DFT results

## monoclinic HfO2 (space group P21/c), W on Hf's site, net spin 0 μB at charge +2 and 1 μB at charge +1
DD-r2SCAN results
remark: such values missed their lab check
photoluminescence linewidth at 0 K for recombination of a conduction-band electron with the defect in charge state +2: 0.57 eV

## β-silicon nitride (space group P63/m), Re(Si), net spin 0 μB at charge -1 and 1 μB at charge -2, in a metastable form at charge -1
HISS results
remark: one charge is never the lowest (negative U); such values missed their lab check
photoluminescence linewidth at 0 K for recombination of a conduction-band electron with the defect in charge state -1: 0.51 eV
free-to-bound emission linewidth at 0 K (hole capture in charge state -2): 0.53 eV

## silicon (Si), Se(Si)–Sb(Si) complex, net spin 0 μB at charge +1 and 1 μB at charge 0
DD-r2SCAN results
remark: it has rearranged away from the named sites; such values missed their lab check
photoluminescence linewidth at 0 K for recombination of a conduction-band electron with the defect in charge state +1: 0.07 eV
free-to-bound emission linewidth at 0 K (hole capture in charge state 0): 0.08 eV